7 atomic planes of N-terminated cubic (rock-salt) TaN(111) sandwiched between two fcc Rh(111) electrodes, bottom layer first, near-coincidence cell with 4, 3 and 4 surface unit cells, strain no more than 0.1%, twist angles between neighbouring crystals' close-packed directions θ<sub>1</sub> = 30°, θ<sub>2</sub> = 30°, parallel lead orientations (no twin) / PBEsol (remark: the same calculation in r2SCAN missed its lab check; an idealized interface; a layer is distorted or partly rebuilt; counted to the lower form of the bare face) / interfacial work of adhesion between TaN and the underlying Rh: 1.37 J/m^2 / interface work of adhesion, TaN/top Rh: 1.40 J/m^2